Q: What does WC give for Cu₅Sn (space group F4̄3m)?
A: The atomic volume is 13.4 A^3/atom.

Task: estimate the r²SCAN result for FrPtCl₆ (space group R3̄m).
Answer: second-order elastic constant C33 26.89 GPa, second-order elastic constant C44 2.50 GPa, maximum zone-centre vibrational frequency of the computational cell 344.9 cm^-1, Voigt-Reuss-Hill Poisson ratio ν_VRH 0.388, aggregate compressional wave velocity VP 1.984 km/s and vt (polycrystal) 0.848 km/s

Task: estimate the GGA-PBEsol result for CaAs₂O₆ (space group C2/m).
Answer: formation energy per atom -1.68 eV atom⁻¹

Q: What does GW (G0W0@r²SCAN) give for CdGaAsS (space group R3m)?
A: The calculated E_gap is 1.56 eV.